Simulation summary

| Formula | Symmetry | System | Method | Result | expt. |
|---|---|---|---|---|---|
| 6H-SiC | P63mc | +2% biaxial strain in the (11-20) plane | WC | calculated smallest direct gap 2.938 eV | unstrained SiC (cubic, F-43m): smallest direct gap = 6.0 eV (300 K) |
| Li2TaBiO6 | R3 | +1.5% biaxial strain in the (0001) plane | M06-HF | calculated smallest direct gap 9.528 eV | - |
| AuAsO4 | C2/c | on the lattice of AuPO4 | DFT-HSE06 | calculated smallest direct gap 3.854 eV | - |
| CaMgS<sub>2</sub> | P4/mmm, no. 123 | (001)-plane biaxial strain: +2.4% | r²SCAN+D4 | calculated smallest direct gap 2.842 eV | - |
| K<sub>2</sub>Li<sub>2</sub>SeTe | P4mm, no. 99 | - | DFT-HSE06 | calculated smallest direct gap 3.239 eV; arithmetic mean of the Voigt and Reuss shear moduli 14.39 GPa; VRH-averaged elastic modulus E 35.69 GPa; elastic stiffness c11 46.06 GPa; elastic stiffness c12 9.11 GPa; elastic stiffness c13 15.15 GPa | - |
| Al<sub>3</sub>N<sub>4</sub>Sc | Amm2, no. 38 | - | DD-PBE0 | calculated smallest direct gap 4.603 eV | - |
| Na<sub>3</sub>SSe<sub>3</sub>Ta | R3m, no. 160 | - | DFT-HSE06 | calculated smallest direct gap 3.890 eV | - |
| AsBaBrMg | P4/nmm, no. 129 | - | vdW-DF-cx | calculated smallest direct gap 1.360 eV | - |